r²SCAN on HSE06 geometries predicts that the Sn_Hf-Si_Hf complex in monoclinic hafnia in P21/c (defect charge +1, electron spin 1/2, point symmetry ~C1) has a net unpaired spin on all hafnium atoms combined of -0.02 electrons, a net unpaired spin on all oxygen atoms combined of 1.02 electrons, a net unpaired spin on all silicon atoms combined of -0.01 electrons and a net unpaired spin on all tin atoms combined of 0.00 electrons.